DFT results

crystal & case & theory & remark & trajectory maximum of E_pot − E_pot(perfect crystal) [eV] \\
\hline
WSe2 & knocked-on selenium atom, 2H stacking, 3 W nearest neighbours, 0 K, 150-atom cell with r2SCAN+rVV10 lattice parameters, initial velocity roughly 3° from [0001], at 47° to a bond, line of flight passing 0.2 Å from the Se atom 3.3 Å ahead, individual trajectory for a 42.8 eV recoil & RPBE on r2SCAN geometries & not checked against measurements & 31.73 \\